Computed values

An unsupported 0.66-nm-thick nanosheet with (100) faces, made of cobalt monosilicide (CoSi) (space group P2_13, #198) (12 atomic layers, Co/Si termination on both surfaces, each cut 0.87 Å above the next Co/Si layer, ordered F adlayer on the top surface at 5.2 atoms/nm², T = 300 K, transport along the higher-conductance in-plane <100> direction, projected onto atomic spheres) was studied in r2SCAN (remark: magnetic here, unlike the bulk, perhaps spuriously; functionals differ widely on its moments), where its G_layer/G_total (ballistic, layer 12 from the top, Co) equals 14.5 %.
MoOI2* → MoI2* + O* on Mo(110) was studied in RPBE//rev-vdW-DF2 (remark: the saddle has no imaginary mode on a rigid slab), where its intrinsic activation energy of the surface step, from the adsorbed reactant equals 0.10 eV.